DFT results

When InAl3O6 (Cm) (+1% biaxial strain in the (001) plane) is calculated with SevenNet-0 (machine-learned potential), the atomic volume is 11.0 Å^3/atom. When MgHfAgTl (F-43m) is calculated with DFT-LDA, the atomic volume is 19.3 Å^3/atom.